When Ca3Cd(O2)4 (P2) is calculated with r2SCAN, the density is 4.08 g/cm3 and the E_coh is 4.26 eV atom⁻¹.
We ran r2SCAN on NbSiP (C2/m) and found that its density is 5.36 g/cm3, its E_coh is 5.30 eV atom⁻¹ and its Fermi-level density of states is 0.19 per eV per atom.